Calculated properties

At the r2SCAN+rVV10 level, Ag3Co(NH3)2(CN)6 (C2/c) shows a conduction-band effective mass of 2.60 m0.
According to r2SCAN, RbCuHgF<sub>6</sub> (rubidium copper mercury fluoride) (Imma) has a conduction-band effective mass of 4.10 m0.